DFT results

[r2SCAN+rVV10] P42/nmc tetragonal HfO2 containing 12.5% lanthanum and 12.5% niobium on the metal sites, cell and ions relaxed to zero stress, single Hf24La4Nb4O64 SQS cell: effective coordination number around O = 3.0, average bond length of O = 2.123 Å
[r2SCAN+rVV10] wurtzite Zn0.67Mg0.33O with Sn on 4.17% of the cation sites and compensating vacancies on 4.17% of the cation sites, stress-free, one quasi-random Zn28Mg16Sn2O48 cell: effective coordination number around O = 3.9, average bond length of O = 1.974 Å